{"compound": "triclinic In₂O₅C", "space_group": "P1", "method": "r2SCAN meta-GGA", "electron effective mass m* [m0]": 0.36}
{"compound": "BaHgSe2", "space_group": "Pnma", "method": "r²SCAN+rVV10", "electron effective mass m* [m0]": 0.25}
{"compound": "orthorhombic tin(II) selenide", "space_group": "Pnma", "method": "r2SCAN meta-GGA", "electron effective mass m* [m0]": 0.20}
{"compound": "cubic ScBa₂SbO₆", "space_group": "Fm3̄m", "method": "r2SCAN meta-GGA", "electron effective mass m* [m0]": 0.60}
{"compound": "monoclinic Al₂GeI₈", "space_group": "C2/m", "method": "r2SCAN meta-GGA", "electron effective mass m* [m0]": 0.78}
{"compound": "tetragonal BaMnZnP₂ (barium manganese zinc phosphide)", "space_group": "I4̄m2", "method": "r2SCAN meta-GGA", "electron effective mass m* [m0]": 0.52}
{"compound": "monoclinic TlIn₅S₈ (thallium indium sulfide)", "space_group": "Cm", "method": "r2SCAN meta-GGA", "electron effective mass m* [m0]": 0.59}
{"compound": "Rb3Sb2Br9", "space_group": "P-3m1", "method": "r²SCAN+rVV10", "electron effective mass m* [m0]": 0.41}